Crystal & Symmetry & System & Functional & Remark & Substitutional energy [eV] \\
\hline
Ta-Cu-Ga compound Ta$_{4}$CuGa & I422, #97 & Co on the Cu site (CoCu), 1 in 4 & r2SCAN-L & doubtful: it includes the strain energy of another functional's geometry & -0.49 \\
TiAl (titanium aluminide) & Pmma, #51 & Hf on the Ti site (HfTi) (next to 6 Al and 6 Ti), 1 in 16 & optB86b-vdW & doubtful: it includes the strain energy of another functional's geometry & 0.30 \\
corundum-type Ti2O3 & R-3c & Ge substituting for Ti, 1 in 16 & SevenNet-0 (machine-learned potential) & - & 4.32 \\
Hf-Fe-Pt compound HfFe$_{4}$Pt & F$\bar{4}$3m, #216 & vanadium on the Hf site, 1 in 4 & PBEsol & doubtful & 1.09 \\
Hf$_{2}$TiPd$_{4}$As$_{4}$ (hafnium titanium palladium arsenide) & Pm, #6 & Te on the As site (TeAs) (next to 2 Hf, 4 Pd and 1 Ti), 1 in 16 & HSE06 & - & 0.36 \\
Se$_{2}$TeZn$_{3}$ & Imm2, #44 & Sb on the Se site (SbSe), 1 in 10 & LDA & doubtful: it includes the strain energy of another functional's geometry & 2.22 \\
ordered BaIn$_{3.5}$Al$_{0.5}$ & C222, #21 & Pb on the In site (PbIn) (site 1 of 5), 1 in 21 & r2SCAN+SOC & doubtful: it includes the strain energy of another functional's geometry & 0.30 \\
Ir-Rh-Pt compound IrRh$_{2}$Pt & P4/mmm, #123 & Au on the Rh site (AuRh), 1 in 16 & PET-OMat-S (machine-learned potential) & - & 0.90 \\
L10 CoPt & P4/mmm & Lu substituting for Pt, 1 in 16 & r²SCAN & - & -0.20 \\
Cu$_{2}$GeTe$_{4}$Zn & I$\bar{4}$, #82 & Sc on the Cu site (ScCu) (site 2 of 2), 1 in 8 & r²SCAN & - & -1.25 \\
AgPS$_{4}$Zn & I$\bar{4}$, #82 & Si on the P site (SiP), 1 in 5 & mBEEF & doubtful: it includes the strain energy of another functional's geometry & -0.40 \\
BaLaO & P4/nmm & Sr substituting for La, 1 in 8 & r²SCAN & - & -0.01 \\
CrPt2Al4 & C2/m & Ga substituting for Al (11-fold site), 1 in 24 & HSE06 & - & 0.53 \\
As$_{2}$Se$_{3}$ (arsenic(III) selenide) & C2/m, #12 & Co on the As site (CoAs) (3-fold site), 1 in 12 & LDA & doubtful: it includes the strain energy of another functional's geometry & 0.58 \\
Ca$_{4}$Au$_{3}$Sb (calcium gold antimonide) & I4/mmm, #139 & Pt on the Au site (PtAu) (14-fold site), 1 in 12 & r²SCAN & - & 0.12 \\
Bi2Al4O9 & Pbam & Sb substituting for Bi, 1 in 4 & r²SCAN & - & -0.21 \\
corundum-type In2O3 & R-3c & Au substituting for In, 1 in 12 & PBEsol & - & 5.38 \\
La2BiO2 & I4/mmm & Na substituting for La, 1 in 10 & r²SCAN & - & 4.04 \\
BaInAuGe2 & I4mm & Sn substituting for Ge, 1 in 10 & HSE06 & doubtful: it includes the strain energy of another functional's geometry & -0.16 \\
ordered Ga$_{0.5}$Al$_{0.5}$P & C2, #5 & In on the Al site (InAl) (site 2 of 3), 1 in 9 & r²SCAN & - & 0.91 \\
Sr-Pt-Cu-Zn compound SrPtCuZn & R3m, #160 & Ag on the Zn site (AgZn), 1 in 8 & PBEsol & doubtful & 0.84 \\
MoSSe$_{3}$Ti & P$\bar{6}$m2, #187 & vanadium on the Ti site, 1 in 6 & rev-vdW-DF2 & - & 1.03 \\
ordered Mg$_{0.2}$Zn$_{0.8}$Te & I$\bar{4}$m2, #119 & Al on the Zn site (AlZn) (site 1 of 2), 1 in 12 & PBEsol & - & 1.27 \\
SO$_{3}$ (sulfuric anhydride) & P2$_{1}$/c, #14 & Se on the O site (SeO) (site 2 of 3), 1 in 24 & HSE06+D3(BJ) & - & 3.24 \\
BeZn$_{7}$Te$_{8}$ (beryllium zinc telluride) & Amm2, #38 & Hg on the Zn site (HgZn) (site 1 of 4), 1 in 14 & PET-MAD-S 1.6 (machine-learned potential) & - & 0.88 \\
ScAg$_{2}$Sb (scandium silver antimonide) & P4/mmm, #123 & Hf on the Sc site (HfSc), 1 in 8 & r²SCAN & - & 1.05 \\
ordered In$_{0.375}$Al$_{0.625}$P$_{0.75}$As$_{0.25}$ & Pm, #6 & Hg on the In site (HgIn) (site 2 of 3), 1 in 6 & r2SCAN+rVV10 & doubtful: it includes the strain energy of another functional's geometry & 1.83 \\
AuC$_{2}$Nb$_{4}$Si & P$\bar{6}$m2, #187 & N on the C site (NC), 1 in 8 & HSE06 & - & -0.56 \\
PdGeS2Se & C2/m & P substituting for S (2-fold site), 1 in 12 & rVV10 & - & 1.52 \\
delafossite copper indium oxide & R$\bar{3}$m, #166 & Zn on the In site (ZnIn), 1 in 7 & SevenNet-0 (machine-learned potential) & - & 0.91 \\
MgSiO3 post-perovskite & Cmcm & Ta substituting for Mg, 1 in 12 & r2SCAN+rVV10 & doubtful: it includes the strain energy of another functional's geometry & 6.73 \\
ordered W$_{0.8}$Mo$_{0.2}$S$_{2}$ & R3m, #160 & P on the S site (PS) (site 5 of 10), 1 in 30 & optPBE-vdW & doubtful: it includes the strain energy of another functional's geometry & 1.82 \\